Simulation summary

r2SCAN gives interstitial iodine (I_i) diffusion in platinum dialuminide (PtAl2) (Fm-3m) (kick-out geometry at rest (I replaces Pt, which is ejected), at the highest saddle point of 3D diffusion, nearest neighbours 4 Pt + 4 Al, Al host atoms relaxed off their sites) a Bader charge on I of -0.17 e and a QTAIM atomic basin volume of I of 27.5 Å3.
r2SCAN gives an iodine interstitial defect in dititanium nitride (Ti2N) (P42/mnm) (energetically preferred site, I surrounded by 8 Ti and 3 N, off-site Ti/N host atoms) a Bader charge on I of -0.97 e and a QTAIM atomic basin volume of I of 23.5 Å3.